First-principles data

DFT (LDA) predicts that an antiparallel bilayer of SnS2 in AbC AcB stacking (sites lettered from the bottom, anions in capitals, in an applied vertical field D/ε0, positive upward, atoms held fixed) (remark: not checked against measurements) has an out-of-plane electronic polarizability per unit area divided by ε_0 (slope of potential step vs. field) of 9.77 Å.
harmonic transition-state theory on rev-vdW-DF2 predicts that the reaction CH2CHOH* → CH2COH* + H* on Ir(111) (remark: this method missed its lab check on barriers) has a base-10 logarithm of the forward reaction rate constant in s⁻¹ at 200 °C of 9.5, a base-10 logarithm of the forward reaction rate constant in s⁻¹ at 300 °C of 10.1, a base-10 logarithm of the forward reaction rate constant in s⁻¹ at 400 °C of 10.6, a lg(k_rev/s⁻¹) at 300 °C, site-normalised, unit coverages of 5.2 and a log10 of the reactive uptake coefficient per gas-surface collision at T = 300 °C of 0.0.